monoclinic Na2S4SbSc (P2/m, #10), lattice parameters set to Na2ScSbSe4 values
functional: DFT-PBEsol
remark: without LO-TO splitting
highest-frequency Γ mode without LO–TO splitting: 264 cm^-1

rhombohedral ordered GeS0.5Te0.5 (R3m, #160)
functional: DFT (LDA)
remark: without LO-TO splitting
highest-frequency Γ mode without LO–TO splitting: 214 cm^-1